Calculated properties

According to r2SCAN+rVV10, the reaction [C2H5O]* + MoF6 → F* + [C2H5O]MoF5 at a full inhibitor layer of ethanol (bound by EtOH → C2H5O* + ½ H2; 6.7 per nm²) on clean W(110) (1.48 nm² supercell) (remark: not checked against measurements) has a reaction energy (from the separated reactants to the adsorbed products) of -1.84 eV and a reaction energy (from the separated reactants to the separated products) of -0.27 eV.

At the optB88-vdW//r2SCAN+rVV10 level, the reaction GaCl3 → GaCl2* + Cl* on a-HfO2 with a surface OH coverage of 6.7 per nm² (1.19 nm² supercell) (remark: not checked against measurements; one patch of a glass that a learned potential made; other bonds change too) shows a reaction energy (from the separated reactants to the adsorbed products) of -1.87 eV.

According to optB88-vdW//r2SCAN+rVV10, the reaction O-H* + Ru(EtCp)2 → O-Ru(EtCp)* + EtCpH (Ru(EtCp)2 = bis(ethylcyclopentadienyl)ruthenium) at a full inhibitor layer of 3-hexyne (bound by hexyne + H* → C6H11*; 3.1 per nm²), less one molecule per cell, on O-terminated TiN(111) with 1 ML O on the sites of the next N layer and H on 1/3 of the O atoms (1.62 nm² supercell) (remark: not checked against measurements) has a reaction energy (from the separated reactants to the adsorbed products) of 1.10 eV and a reaction energy (from the separated reactants to the separated products) of 1.26 eV.

At the r2SCAN+rVV10 level, the reaction MoO2Cl2 → MoO2Cl* + Cl* at a full inhibitor layer of tris(dimethylamino)(methyl)silane (bound by SiMe(NMe2)3 → SiC5H15N2* + C2H6N*; 1.3 per nm²), less one molecule per cell, on bare Mo(110) (1.54 nm² cell) (remark: not checked against measurements) shows a reaction energy (from the separated reactants to the adsorbed products) of -5.43 eV.